Simulation summary

When Si5PC2 (P1) (middle dopant–dopant configuration) is calculated with AM05, the density of states N(E) averaged over approximately EF ± 0.4 eV is 0.185 states/eV per atom.

When the (11-20) surface plane of CdSiCTe (P3m1) (film thickness 3.9 Å) is calculated with PBEsol, the average nearest-neighbor distance is 2.025 Å, the height difference between the highest and lowest nuclei in the film is 2.096 Å and the shortest interatomic contact is 1.732 Å.

When Ag substituting for Sn (next to 5 S) in Sn4S3Se (Imm2) (1 in 12) is calculated with rev-vdW-DF2, the unit-cell parameter a is 4.099 Å, the cell parameter along the b axis is 8.159 Å, the length of lattice vector c is 11.58 Å, the average bond length at the dopant site (5 nearest neighbors) is 2.787 Å and the relative change in volume per atom is -2.626 %.

Measurements on GaSe (P63/mmc) find a band gap of 2.09 eV (hexagonal). When β-GaSe (P63/mmc) is calculated with PBE0@PBE, the calculated bandgap is 2.31 eV.

We ran GLLB-SC on a two-dimensional structure of ordered GaTe0.5Se0.5 (P63mc) (layer count 2) and found that its reciprocal of the direction-averaged inverse hole effective mass is 0.210 m_e.

When Mn substituting for Ni (site 1 of 2) in CoNi3Si8 (Pmmm) (1 in 6) is calculated with PET-OMat-S (machine-learned potential), the ΔE_sub is 0.49 eV.

When a two-dimensional structure of SiSSe (P3m1) (layer count 3) is calculated with r²SCAN+D3(BJ) (remark: doubtful), the electron affinity is 5.73 eV.

When a neutral H interstitial in TaWSe3Te (P3m1) (24-atom cell) is calculated with rVV10, the density of states N(E) averaged over approximately EF ± 0.4 eV is 0.321 states/eV per atom.

When a neutral Ge monovacancy (site 4 of 7) in Ge7Si5 (P3m1) (supercell size: 48 atoms, chemical potential limit: Ge-rich) is calculated with WC (remark: doubtful: it includes the strain energy of another functional's geometry), the ΔEf is 2.18 eV.

When a film with its surfaces parallel to the (001) planes of KI (roughly 11 angstroms thick) is calculated with PBE, the unit-cell parameter a is 5.082 Å, the average nearest-neighbor distance is 3.560 Å and the vertical distance between the top and bottom atoms is 7.246 Å.

We ran PBEsol on Mg4SnSi3N8 (P3m1) and found that its shear modulus (VRH average) is 72.94 GPa, its E_Hill is 187.6 GPa, its elastic stiffness c11 is 261.8 GPa, its elastic stiffness c12 is 106.3 GPa, its elastic stiffness c13 is 75.85 GPa and its elastic stiffness c33 is 274.2 GPa.

When Hf replacing Zr in a sheet of ZrSe2 (1/12 substitution) is calculated with PBEsol, the unit-cell parameter a is 3.638 Å, the vertical distance between the top and bottom atoms is 3.367 Å, the average bond length at the dopant site (6 nearest neighbors) is 2.678 Å and the change in the in-plane area per atom is -0.104 %.

We ran vdW-DF-C09 on As substituting for Se in HfZr2S5Se (P3m1) (1 in 4) (remark: doubtful) and found that its net spin magnetization integrated over the cell is 0.479 μB and its maximum spin magnetic moment on a single atom is 0.173 μB.

We ran RPBE on Sb replacing Ti in Ti2LaKO6 (P4/mmm) (25% Sb-doped) (remark: doubtful: the moment doesn't fit the electron count, so bands are partly filled on this k-mesh) and found that its calculated max. energy gap near EF is 2.287 eV and its calculated HOMO-LUMO gap is 0.000 eV.

When the (001) surface plane of Zr2HfN3 (I4/mmm) (film thickness 13.7 Å) is calculated with r2SCAN (remark: doubtful: it includes the strain energy of another functional's geometry), the surface formation energy is 1.72 J m⁻².

When a neutral C monovacancy (site 2 of 6) in VNbTa2Ti2C6 (Amm2) (24 atoms per supercell, pure elements as reference) is calculated with PBEsol (remark: doubtful: it relaxed to a cell whose proportions differ from the given one's by over 8%), the ΔEf is 0.14 eV.

We ran MACE-MPA-0 (machine-learned potential) on the (010) surface plane of Zn2SiO4 (Pbam) (film thickness 14.0 Å) and found that its surface formation energy is 0.83 J m⁻².

When the (110) surface of TaNbW3 (I4mm) (4.6 Å film) is calculated with PBEsol, the density of states N(E) averaged over approximately EF ± 0.2 eV is 1.383 states/eV per atom.

Experimentally, SiO2 (amorphous) has an electron affinity of 0.9 eV (298 K). When the (110) surface plane of stishovite (SiO2) (P42/mnm) (film thickness 9.0 Å) is calculated with HSE06, the electron affinity is 3.81 eV.

We ran PBE on a film with its surfaces parallel to the (001) planes of CuNi2Co2 (~12 Å thick, indexed on the ordered crystal's axes, outermost Co replaced by Ir) and found that its work function Φ is 5.37 eV.

When AlInO3 (C2/m) is calculated with r2SCAN (remark: doubtful), the reciprocal of the direction-averaged inverse hole effective mass is 3.123 m_e.

When a neutral Ge monovacancy (site 5 of 6) in Ge6Si (C2/m) (supercell size: 56 atoms, chemical potential limit: Ge-rich) is calculated with optB86b-vdW (remark: doubtful: it includes the strain energy of another functional's geometry), the ΔEf is 1.87 eV.

When the (010) surface plane of ZnHgBeTe3 (Cm) (film thickness 6.4 Å) is calculated with r2SCAN, the average nearest-neighbor distance is 2.515 Å, the height difference between the highest and lowest nuclei in the film is 4.877 Å and the shortest interatomic contact is 2.375 Å.

When a neutral Y monovacancy in InSc2YN4 (R3m) (32-atom simulation cell) is calculated with PBE (remark: doubtful), the net spin magnetization integrated over the cell is 0.468 μB and the maximum spin magnetic moment on a single atom is 0.187 μB.